Simulation summary

SnGeSi$_{10}$ in No. 156 by MS0 => effective mass of electrons 0.28 m_e
C18H10F3NO6S4 in P-1, at 2 GPa by HSE06+D3(BJ) (remark: doubtful: the cell isn't fully relaxed) => effective mass of electrons 6.47 m_e